## hexagonal K<sub>2</sub>PdO<sub>3</sub> (P6<sub>3</sub>/mcm)
DFT-r2SCAN results
V/N: 15 Å^3/atom